Relaxed structures from a DFT study of Sb on Ru's site at the basal ⟨a⟩ edge dislocation in Ru (P63/mmc)

They can include metastable forms and reference structures, such as a clean host or a free molecule. Learned potentials proposed many of the starting structures, and made any amorphous part.

The defect in the dipole's cell (Ru743Sb), relaxed in PBEsol with the first 500 atoms held:
744
Lattice="41.8698 0 0 0.0729 25.5336 2.3305 0 0 9.3219" pbc="T T T"
Ru 9.901 5.577 0.554
Ru 4.471 1.298 0.74
Ru 15.733 1.311 0.733
Ru 7.262 1.406 0.698
Ru 10.095 1.443 0.69
Ru 12.938 1.419 0.696
Ru 4.173 5.471 0.749
Ru 16.022 5.474 0.738
Ru 7.103 5.578 0.681
Ru 13.245 5.621 0.669
Ru 24.102 0.865 0.804
Ru 21.319 1.009 0.784
Ru 1.676 1.15 0.764
Ru 18.534 1.159 0.763
Ru 29.698 4.915 0.788
Ru 26.981 4.971 0.786
Ru 24.264 5.072 0.781
Ru 37.849 5.077 0.781
Ru 21.541 5.201 0.775
Ru 40.57 5.202 0.775
Ru 1.43 5.335 0.768
Ru 18.815 5.339 0.767
Ru 8.628 3.496 1.405
Ru 11.547 3.532 1.365
Ru 0.19 3.17 1.537
Ru 20.036 3.173 1.536
Ru 2.963 3.311 1.514
Ru 17.249 3.324 1.504
Ru 5.788 3.47 1.456
Ru 14.428 3.473 1.461
Ru 31.063 7.032 1.546
Ru 25.691 7.139 1.548
Ru 28.376 7.061 1.546
Ru 33.751 7.065 1.547
Ru 36.436 7.144 1.549
Ru 25.809 11.398 1.529
Ru 23.187 11.537 1.545
Ru 23.345 15.846 1.531
Ru 25.554 2.906 1.566
Ru 22.799 3.031 1.552
Ru 23.013 7.254 1.551
Ru 39.115 7.257 1.551
Ru 20.35 7.39 1.56
Ru 41.782 7.389 1.557
Ru 2.553 7.53 1.575
Ru 17.712 7.539 1.58
Ru 5.15 7.698 1.622
Ru 15.136 7.723 1.636
Ru 20.576 11.691 1.563
Ru 41.578 11.687 1.561
Ru 2.316 11.837 1.58
Ru 17.971 11.848 1.583
Ru 4.92 11.984 1.602
Ru 15.368 11.998 1.605
Ru 7.533 12.089 1.621
Ru 10.146 12.115 1.636
Ru 12.755 12.094 1.623
Ru 20.738 16.004 1.55
Ru 2.19 16.139 1.56
Ru 18.112 16.15 1.561
Ru 4.835 16.262 1.568
Ru 7.493 16.35 1.574
Ru 15.468 16.273 1.569
Ru 10.153 16.38 1.577
Ru 12.812 16.356 1.575
Ru 7.663 7.888 1.708
Ru 12.62 7.874 1.74
Ru 10.159 7.818 1.769
Ru 11.422 5.6 2.842
Ru 8.68 5.588 2.918
Ru 8.665 1.425 3.028
Ru 11.523 1.447 3.008
Ru 14.332 1.374 3.049
Ru 5.598 5.536 3.048
Ru 22.711 0.936 3.125
Ru 19.927 1.083 3.104
Ru 3.072 1.224 3.084
Ru 17.135 1.235 3.081
Ru 5.876 1.366 3.051
Ru 28.34 4.937 3.118
Ru 31.057 4.91 3.119
Ru 25.622 5.018 3.114
Ru 36.492 5.023 3.114
Ru 22.904 5.135 3.109
Ru 39.209 5.138 3.109
Ru 0.062 5.268 3.103
Ru 20.179 5.269 3.102
Ru 2.804 5.402 3.094
Ru 17.424 5.408 3.087
Ru 14.637 5.551 3.055
Ru 28.409 9.181 3.082
Ru 31.069 9.156 3.08
Ru 33.728 9.185 3.083
Ru 25.753 9.265 3.088
Ru 36.386 9.271 3.089
Ru 23.11 9.389 3.096
Ru 39.031 9.393 3.096
Ru 20.483 9.535 3.108
Ru 41.662 9.532 3.106
Ru 2.405 9.682 3.123
Ru 17.877 9.694 3.126
Ru 23.251 13.691 3.074
Ru 20.646 13.848 3.094
Ru 2.259 13.991 3.11
Ru 18.035 14.002 3.112
Ru 4.883 14.128 3.126
Ru 15.413 14.139 3.127
Ru 7.516 14.218 3.138
Ru 12.781 14.225 3.141
Ru 10.149 14.255 3.145
Ru 23.505 17.998 3.076
Ru 20.871 18.149 3.099
Ru 18.208 18.285 3.106
Ru 4.784 18.389 3.108
Ru 15.529 18.399 3.109
Ru 7.47 18.469 3.11
Ru 10.157 18.503 3.111
Ru 12.845 18.476 3.11
Ru 21.185 22.365 3.122
Ru 18.419 22.509 3.104
Ru 4.67 22.621 3.091
Ru 15.664 22.633 3.09
Ru 7.418 22.709 3.08
Ru 10.166 22.745 3.076
Ru 12.916 22.717 3.08
Ru 4.992 9.849 3.151
Ru 15.295 9.866 3.158
Ru 7.577 9.971 3.202
Ru 10.145 9.992 3.228
Ru 12.716 9.982 3.209
Ru 10.095 3.496 3.707
Ru 12.965 3.523 3.729
Ru 4.374 3.387 3.818
Ru 15.847 3.402 3.819
Ru 7.219 3.535 3.766
Ru 6.004 24.78 3.836
Ru 14.339 24.794 3.835
Ru 8.776 24.852 3.818
Ru 11.563 24.857 3.816
Ru 26.929 2.857 3.902
Ru 24.178 2.965 3.89
Ru 21.42 3.101 3.875
Ru 40.679 3.101 3.876
Ru 1.574 3.241 3.858
Ru 18.645 3.248 3.851
Ru 29.719 7.038 3.877
Ru 32.407 7.041 3.877
Ru 27.032 7.095 3.877
Ru 35.094 7.098 3.878
Ru 24.351 7.192 3.88
Ru 37.776 7.198 3.88
Ru 21.679 7.32 3.885
Ru 40.451 7.322 3.884
Ru 1.236 7.458 3.894
Ru 19.028 7.463 3.896
Ru 3.858 7.61 3.922
Ru 16.419 7.627 3.931
Ru 27.124 11.348 3.852
Ru 24.496 11.463 3.868
Ru 21.881 11.614 3.884
Ru 1.012 11.762 3.901
Ru 19.273 11.769 3.903
Ru 3.618 11.914 3.922
Ru 16.671 11.926 3.925
Ru 6.225 12.043 3.942
Ru 14.065 12.057 3.946
Ru 22.046 15.927 3.871
Ru 19.427 16.079 3.886
Ru 3.511 16.205 3.895
Ru 16.792 16.215 3.895
Ru 6.163 16.311 3.901
Ru 14.141 16.321 3.902
Ru 8.823 16.374 3.906
Ru 11.482 16.376 3.906
Ru 22.414 20.2 3.89
Ru 19.677 20.339 3.882
Ru 3.369 20.455 3.876
Ru 16.955 20.466 3.876
Ru 6.086 20.557 3.871
Ru 8.803 20.618 3.868
Ru 11.521 20.618 3.868
Ru 14.239 20.567 3.871
Ru 22.684 24.381 3.895
Ru 19.899 24.53 3.872
Ru 3.228 24.663 3.855
Ru 17.116 24.674 3.852
Ru 6.408 7.809 3.983
Ru 13.884 7.835 4.021
Ru 8.841 12.116 3.961
Ru 11.449 12.112 3.962
Ru 8.9 7.882 4.086
Ru 11.399 7.853 4.086
Ru 10.269 5.571 5.209
Ru 13.051 5.58 5.301
Ru 21.319 1.009 5.445
Ru 1.677 1.151 5.426
Ru 18.533 1.158 5.423
Ru 4.471 1.296 5.399
Ru 15.732 1.314 5.398
Ru 7.263 1.408 5.362
Ru 10.099 1.441 5.35
Ru 12.938 1.415 5.354
Ru 29.699 4.918 5.45
Ru 26.981 4.971 5.446
Ru 24.264 5.072 5.442
Ru 37.85 5.078 5.442
Ru 21.542 5.2 5.436
Ru 40.57 5.203 5.437
Ru 1.424 5.335 5.429
Ru 18.805 5.34 5.428
Ru 4.2 5.466 5.408
Ru 16.055 5.485 5.403
Ru 6.974 5.611 5.356
Ru 27.08 9.217 5.416
Ru 29.738 9.161 5.411
Ru 32.398 9.161 5.412
Ru 35.058 9.222 5.416
Ru 24.429 9.324 5.422
Ru 37.711 9.328 5.423
Ru 21.794 9.461 5.431
Ru 40.349 9.462 5.431
Ru 1.101 9.605 5.444
Ru 19.177 9.613 5.447
Ru 24.552 13.614 5.393
Ru 21.949 13.77 5.415
Ru 0.951 13.918 5.433
Ru 19.341 13.926 5.434
Ru 3.57 14.062 5.449
Ru 22.193 18.076 5.422
Ru 19.542 18.219 5.433
Ru 3.444 18.335 5.437
Ru 16.87 18.346 5.438
Ru 6.126 18.435 5.439
Ru 14.188 18.442 5.44
Ru 8.813 18.493 5.441
Ru 11.502 18.498 5.441
Ru 19.799 22.439 5.442
Ru 3.295 22.563 5.428
Ru 17.041 22.574 5.428
Ru 6.044 22.671 5.416
Ru 8.793 22.734 5.408
Ru 11.54 22.739 5.406
Ru 14.29 22.681 5.415
Ru 24.102 0.865 5.465
Ru 3.703 9.761 5.466
Ru 16.585 9.782 5.469
Ru 6.28 9.925 5.505
Ru 14.003 9.938 5.516
Ru 16.725 14.076 5.45
Ru 6.198 14.183 5.463
Ru 8.833 14.246 5.474
Ru 14.098 14.19 5.466
Ru 11.465 14.251 5.474
Ru 22.573 22.291 5.466
Ru 8.864 9.995 5.552
Ru 11.425 9.997 5.553
Ru 8.654 3.524 6.037
Ru 5.778 3.46 6.131
Ru 11.563 3.492 6.06
Ru 14.411 3.491 6.104
Ru 10.173 24.868 6.145
Ru 25.555 2.905 6.227
Ru 22.8 3.03 6.213
Ru 0.189 3.17 6.199
Ru 20.034 3.174 6.195
Ru 2.968 3.313 6.171
Ru 17.253 3.323 6.17
Ru 31.063 7.032 6.207
Ru 25.691 7.139 6.209
Ru 28.375 7.061 6.207
Ru 33.75 7.065 6.208
Ru 36.436 7.144 6.209
Ru 23.013 7.254 6.212
Ru 39.115 7.258 6.212
Ru 20.35 7.39 6.219
Ru 41.782 7.389 6.219
Ru 2.556 7.528 6.234
Ru 17.717 7.541 6.242
Ru 25.809 11.4 6.19
Ru 23.187 11.538 6.206
Ru 20.576 11.691 6.224
Ru 41.578 11.687 6.222
Ru 2.316 11.837 6.241
Ru 17.971 11.849 6.244
Ru 23.345 15.846 6.192
Ru 20.739 16.005 6.21
Ru 2.19 16.139 6.221
Ru 18.112 16.15 6.222
Ru 4.835 16.262 6.229
Ru 7.493 16.349 6.235
Ru 15.468 16.273 6.23
Ru 10.152 16.38 6.238
Ru 12.812 16.356 6.235
Ru 21.04 20.27 6.215
Ru 18.316 20.404 6.209
Ru 4.727 20.509 6.204
Ru 15.597 20.52 6.204
Ru 7.445 20.594 6.2
Ru 10.162 20.626 6.198
Ru 12.879 20.6 6.2
Ru 24.083 24.305 6.236
Ru 21.291 24.456 6.213
Ru 1.84 24.595 6.194
Ru 18.507 24.604 6.193
Ru 4.617 24.726 6.174
Ru 15.727 24.736 6.174
Ru 7.388 24.823 6.159
Ru 12.949 24.831 6.153
Ru 5.148 7.696 6.282
Ru 15.139 7.734 6.302
Ru 4.92 11.984 6.263
Ru 15.369 11.998 6.266
Ru 7.533 12.088 6.28
Ru 10.145 12.115 6.297
Ru 12.755 12.094 6.286
Ru 10.139 7.82 6.431
Ru 7.669 7.877 6.381
Ru 12.633 7.89 6.387
Ru 8.727 5.606 7.514
Ru 11.46 5.591 7.553
Ru 3.073 1.223 7.745
Ru 17.135 1.237 7.741
Ru 5.872 1.363 7.715
Ru 8.673 1.441 7.674
Ru 11.529 1.432 7.689
Ru 14.325 1.382 7.705
Ru 5.578 5.539 7.727
Ru 14.614 5.551 7.693
Ru 28.409 9.181 7.743
Ru 31.068 9.156 7.74
Ru 33.728 9.184 7.744
Ru 25.753 9.266 7.749
Ru 23.251 13.691 7.735
Ru 23.509 18.001 7.739
Ru 7.418 22.709 7.742
Ru 10.167 22.744 7.737
Ru 12.915 22.716 7.74
Ru 22.712 0.935 7.785
Ru 19.926 1.083 7.765
Ru 28.34 4.937 7.779
Ru 31.057 4.91 7.78
Ru 25.622 5.018 7.775
Ru 36.492 5.023 7.775
Ru 22.904 5.135 7.77
Ru 39.209 5.138 7.77
Ru 0.06 5.268 7.764
Ru 20.178 5.269 7.763
Ru 2.807 5.401 7.752
Ru 17.427 5.41 7.752
Ru 36.386 9.271 7.75
Ru 23.109 9.389 7.757
Ru 39.031 9.393 7.757
Ru 20.483 9.535 7.768
Ru 41.662 9.532 7.768
Ru 2.405 9.682 7.783
Ru 17.878 9.694 7.788
Ru 4.992 9.846 7.812
Ru 15.296 9.871 7.82
Ru 20.646 13.849 7.755
Ru 2.259 13.991 7.771
Ru 18.035 14.002 7.772
Ru 4.883 14.127 7.786
Ru 15.413 14.14 7.789
Ru 7.516 14.219 7.8
Ru 12.781 14.225 7.801
Ru 10.149 14.255 7.806
Ru 20.871 18.149 7.758
Ru 18.207 18.285 7.767
Ru 4.785 18.389 7.769
Ru 15.53 18.399 7.77
Ru 7.469 18.47 7.771
Ru 10.158 18.503 7.772
Ru 12.845 18.476 7.771
Ru 21.182 22.366 7.782
Ru 18.419 22.508 7.765
Ru 4.671 22.622 7.751
Ru 15.664 22.633 7.752
Ru 7.572 9.978 7.861
Ru 10.147 9.992 7.889
Ru 12.711 9.979 7.872
Ru 7.233 3.523 8.403
Ru 10.09 3.501 8.373
Ru 12.978 3.547 8.415
Ru 21.419 3.101 8.536
Ru 40.678 3.101 8.538
Ru 1.576 3.241 8.517
Ru 18.647 3.249 8.515
Ru 4.365 3.387 8.488
Ru 15.836 3.402 8.469
Ru 29.719 7.039 8.538
Ru 32.407 7.04 8.538
Ru 27.032 7.094 8.539
Ru 35.094 7.1 8.539
Ru 24.351 7.193 8.541
Ru 37.776 7.197 8.541
Ru 21.679 7.32 8.545
Ru 40.451 7.322 8.545
Ru 27.124 11.346 8.514
Ru 24.496 11.464 8.529
Ru 21.881 11.613 8.545
Ru 22.045 15.927 8.533
Ru 19.428 16.078 8.547
Ru 19.678 20.338 8.543
Ru 3.37 20.455 8.537
Ru 16.956 20.466 8.537
Ru 6.086 20.557 8.532
Ru 8.803 20.615 8.529
Ru 11.521 20.622 8.529
Ru 14.238 20.566 8.532
Ru 19.899 24.531 8.533
Ru 3.229 24.663 8.515
Ru 17.116 24.675 8.513
Ru 6.003 24.781 8.498
Ru 8.778 24.85 8.479
Ru 14.338 24.793 8.495
Ru 11.565 24.858 8.479
Ru 26.929 2.857 8.563
Ru 24.178 2.964 8.551
Ru 1.237 7.458 8.554
Ru 19.03 7.463 8.559
Ru 3.858 7.607 8.583
Ru 16.42 7.631 8.595
Ru 1.012 11.762 8.562
Ru 19.273 11.769 8.564
Ru 3.618 11.912 8.583
Ru 16.671 11.928 8.587
Ru 6.224 12.047 8.604
Ru 8.841 12.112 8.62
Ru 11.449 12.118 8.625
Ru 14.064 12.053 8.607
Ru 3.511 16.204 8.556
Ru 16.792 16.216 8.557
Ru 6.163 16.312 8.562
Ru 14.141 16.32 8.564
Ru 8.823 16.373 8.567
Ru 11.483 16.377 8.567
Ru 22.405 20.2 8.551
Ru 22.684 24.38 8.554
Ru 6.411 7.811 8.66
Ru 13.888 7.837 8.66
Ru 8.905 7.877 8.739
Ru 11.405 7.865 8.753
Ru 27.08 9.218 10.076
Ru 29.738 9.159 10.072
Ru 32.398 9.162 10.073
Ru 35.058 9.221 10.077
Ru 24.429 9.323 10.083
Ru 37.71 9.328 10.084
Ru 21.794 9.461 10.093
Ru 40.349 9.461 10.092
Ru 1.102 9.605 10.105
Ru 19.177 9.613 10.107
Ru 3.701 9.763 10.126
Ru 16.581 9.779 10.133
Ru 24.551 13.611 10.053
Ru 21.949 13.771 10.076
Ru 0.951 13.918 10.094
Ru 19.341 13.926 10.095
Ru 3.57 14.063 10.11
Ru 16.725 14.075 10.112
Ru 6.198 14.181 10.124
Ru 8.833 14.248 10.134
Ru 11.465 14.249 10.136
Ru 14.098 14.192 10.126
Ru 22.192 18.076 10.081
Ru 19.542 18.219 10.095
Ru 3.444 18.335 10.098
Ru 16.87 18.346 10.099
Ru 6.126 18.434 10.101
Ru 14.188 18.444 10.101
Ru 8.813 18.495 10.102
Ru 11.502 18.497 10.102
Ru 22.571 22.291 10.124
Ru 19.8 22.439 10.104
Ru 3.295 22.563 10.089
Ru 17.041 22.575 10.089
Ru 6.044 22.671 10.077
Ru 8.793 22.735 10.068
Ru 11.541 22.739 10.069
Ru 14.289 22.68 10.076
Ru 6.283 9.923 10.167
Ru 14.004 9.938 10.177
Ru 8.863 10.001 10.21
Ru 11.424 9.991 10.218
Ru 4.617 24.724 10.837
Ru 15.725 24.739 10.833
Ru 7.392 24.823 10.816
Ru 12.953 24.833 10.817
Ru 10.167 24.869 10.807
Ru 21.041 20.27 10.877
Ru 18.316 20.404 10.87
Ru 4.728 20.509 10.865
Ru 15.597 20.52 10.865
Ru 7.445 20.593 10.861
Ru 10.162 20.626 10.859
Ru 12.88 20.6 10.861
Ru 24.082 24.303 10.898
Ru 21.292 24.456 10.874
Ru 1.84 24.595 10.855
Ru 18.506 24.604 10.854
Ru 29.636 0.694 0.839
Ru 32.429 0.682 0.841
Ru 35.207 0.742 0.822
Ru 26.869 0.756 0.822
Ru 37.987 0.867 0.803
Ru 40.765 1.007 0.784
Ru 32.417 4.921 0.789
Ru 35.132 4.976 0.786
Ru 31.092 15.545 1.431
Ru 33.663 15.566 1.439
Ru 28.441 11.314 1.517
Ru 31.075 11.282 1.511
Ru 33.707 11.313 1.515
Ru 36.34 11.396 1.528
Ru 38.965 11.532 1.544
Ru 28.522 15.561 1.456
Ru 25.933 15.676 1.504
Ru 36.25 15.655 1.491
Ru 38.833 15.837 1.529
Ru 41.437 15.996 1.549
Ru 28.299 2.827 1.577
Ru 31.048 2.797 1.58
Ru 33.797 2.815 1.577
Ru 36.544 2.908 1.567
Ru 39.298 3.031 1.553
Ru 28.614 17.648 2.941
Ru 31.126 17.736 2.888
Ru 33.614 17.659 2.899
Ru 28.469 13.442 3.035
Ru 31.085 13.421 3.021
Ru 33.694 13.442 3.032
Ru 26.1 17.823 3.031
Ru 36.136 17.775 3.014
Ru 25.485 0.808 3.142
Ru 36.593 0.796 3.146
Ru 39.373 0.932 3.126
Ru 0.285 1.078 3.106
Ru 33.774 4.943 3.116
Ru 25.856 13.543 3.053
Ru 36.309 13.536 3.05
Ru 38.915 13.679 3.071
Ru 41.519 13.84 3.092
Ru 38.697 17.984 3.073
Ru 41.324 18.142 3.097
Ru 2.109 18.275 3.105
Ru 23.955 22.219 3.145
Ru 38.241 22.219 3.146
Ru 41.032 22.36 3.121
Ru 1.917 22.499 3.105
Ru 28.259 0.713 3.164
Ru 31.033 0.674 3.174
Ru 33.821 0.703 3.162
Ru 26.762 22.066 3.202
Ru 35.468 22.094 3.177
Ru 29.599 22.051 3.255
Ru 32.439 22.072 3.269
Ru 29.758 11.284 3.843
Ru 32.39 11.287 3.841
Ru 29.807 15.532 3.767
Ru 32.37 15.545 3.756
Ru 27.227 15.606 3.81
Ru 34.958 15.597 3.794
Ru 37.542 15.74 3.843
Ru 29.676 2.802 3.91
Ru 32.424 2.801 3.909
Ru 35.17 2.859 3.902
Ru 37.919 2.965 3.891
Ru 35.024 11.35 3.851
Ru 37.654 11.459 3.867
Ru 40.274 11.608 3.883
Ru 24.643 15.762 3.85
Ru 40.134 15.917 3.871
Ru 0.88 16.069 3.886
Ru 37.096 20.032 3.918
Ru 25.145 20.056 3.912
Ru 39.788 20.194 3.883
Ru 0.653 20.33 3.882
Ru 25.469 24.234 3.92
Ru 36.749 24.24 3.927
Ru 39.537 24.378 3.892
Ru 0.448 24.523 3.873
Ru 28.057 19.963 3.988
Sb 34.034 19.967 4.034
Ru 28.251 24.136 3.96
Ru 31.063 24.119 3.974
Ru 33.93 24.105 3.963
Ru 30.756 19.931 4.132
Ru 32.352 17.646 5.247
Ru 29.851 17.653 5.239
Ru 27.358 17.714 5.319
Ru 34.879 17.662 5.327
Ru 40.763 1.006 5.445
Ru 32.417 4.917 5.449
Ru 35.133 4.974 5.447
Ru 29.778 13.421 5.357
Ru 32.386 13.418 5.35
Ru 27.159 13.481 5.373
Ru 35.004 13.479 5.37
Ru 37.613 13.607 5.39
Ru 40.216 13.762 5.413
Ru 24.81 17.916 5.391
Ru 37.402 17.898 5.386
Ru 40.003 18.066 5.421
Ru 0.776 18.21 5.432
Ru 0.538 22.431 5.442
Ru 29.642 0.69 5.498
Ru 32.431 0.682 5.502
Ru 35.206 0.742 5.484
Ru 26.87 0.753 5.481
Ru 37.984 0.863 5.464
Ru 25.355 22.141 5.495
Ru 36.838 22.131 5.5
Ru 39.639 22.287 5.463
Ru 28.199 22.021 5.577
Ru 31.064 22.033 5.6
Ru 33.935 22.044 5.609
Ru 28.513 15.549 6.121
Ru 31.092 15.548 6.087
Ru 33.658 15.545 6.107
Ru 28.299 2.827 6.236
Ru 31.049 2.794 6.241
Ru 33.797 2.823 6.239
Ru 36.544 2.907 6.227
Ru 39.297 3.031 6.213
Ru 28.441 11.313 6.178
Ru 31.074 11.281 6.172
Ru 33.707 11.312 6.178
Ru 36.34 11.396 6.189
Ru 38.965 11.534 6.205
Ru 25.933 15.679 6.164
Ru 36.25 15.663 6.155
Ru 38.834 15.836 6.192
Ru 41.438 15.996 6.209
Ru 23.782 20.129 6.23
Ru 38.414 20.122 6.228
Ru 41.162 20.263 6.214
Ru 2.011 20.395 6.21
Ru 38.133 24.296 6.237
Ru 40.927 24.45 6.214
Ru 26.556 19.991 6.262
Ru 35.687 19.953 6.308
Ru 29.671 24.094 6.304
Ru 32.509 24.118 6.294
Ru 26.865 24.173 6.268
Ru 35.336 24.162 6.276
Ru 29.628 19.933 6.473
Ru 32.295 19.911 6.502
Ru 31.097 17.718 7.544
Ru 28.618 17.653 7.601
Ru 33.599 17.653 7.583
Ru 28.468 13.441 7.698
Ru 31.081 13.419 7.681
Ru 33.69 13.442 7.692
Ru 25.855 13.543 7.714
Ru 36.31 13.532 7.71
Ru 38.915 13.682 7.733
Ru 26.098 17.825 7.691
Ru 36.114 17.78 7.681
Ru 38.69 17.989 7.734
Ru 28.254 0.717 7.819
Ru 31.036 0.677 7.832
Ru 33.819 0.709 7.825
Ru 25.485 0.806 7.805
Ru 36.594 0.802 7.801
Ru 39.375 0.935 7.785
Ru 0.284 1.078 7.767
Ru 33.775 4.941 7.779
Ru 41.519 13.841 7.753
Ru 41.321 18.142 7.758
Ru 2.109 18.275 7.766
Ru 23.958 22.216 7.81
Ru 38.246 22.212 7.806
Ru 41.024 22.359 7.782
Ru 1.918 22.499 7.766
Ru 29.619 22.024 7.942
Ru 35.383 22.025 7.874
Ru 26.763 22.073 7.852
Ru 32.52 22.051 7.922
Ru 29.805 15.534 8.429
Ru 32.37 15.543 8.423
Ru 29.758 11.289 8.504
Ru 32.39 11.285 8.505
Ru 35.023 11.35 8.513
Ru 37.654 11.462 8.527
Ru 40.274 11.609 8.544
Ru 27.222 15.601 8.473
Ru 34.952 15.59 8.457
Ru 37.54 15.747 8.505
Ru 24.644 15.765 8.511
Ru 40.133 15.918 8.531
Ru 0.879 16.07 8.547
Ru 39.792 20.192 8.548
Ru 0.651 20.33 8.542
Ru 0.447 24.523 8.534
Ru 29.674 2.804 8.569
Ru 32.423 2.801 8.572
Ru 35.172 2.86 8.565
Ru 37.92 2.967 8.55
Ru 27.942 19.924 8.642
Ru 25.175 20.062 8.576
Ru 37.031 20.052 8.576
Ru 28.255 24.133 8.617
Ru 31.084 24.105 8.629
Ru 33.933 24.118 8.631
Ru 25.472 24.235 8.583
Ru 36.73 24.216 8.581
Ru 39.535 24.376 8.555
Ru 33.924 19.952 8.725
Ru 31.18 19.981 8.789
Ru 29.852 17.648 9.9
Ru 32.368 17.697 9.901
Ru 34.857 17.686 9.937
Ru 29.779 13.417 10.018
Ru 32.388 13.426 10.015
Ru 27.16 13.486 10.036
Ru 35.002 13.48 10.033
Ru 27.358 17.714 9.989
Ru 37.397 17.9 10.04
Ru 37.613 13.605 10.05
Ru 40.216 13.763 10.074
Ru 24.81 17.914 10.053
Ru 39.999 18.069 10.081
Ru 0.776 18.21 10.093
Ru 39.634 22.286 10.126
Ru 0.538 22.431 10.103
Ru 28.191 22.011 10.215
Ru 25.362 22.141 10.164
Ru 36.84 22.135 10.16
Ru 33.946 22.017 10.268
Ru 31.052 22.063 10.272
Ru 35.664 19.942 10.872
Ru 26.578 19.995 10.941
Ru 23.78 20.127 10.888
Ru 38.408 20.121 10.889
Ru 41.163 20.263 10.876
Ru 2.01 20.395 10.87
Ru 26.87 24.172 10.93
Ru 35.333 24.171 10.921
Ru 38.137 24.305 10.896
Ru 40.927 24.451 10.875
Ru 29.651 24.127 10.954
Ru 32.515 24.11 10.956
Ru 32.287 19.939 11.102
Ru 29.587 19.955 11.061
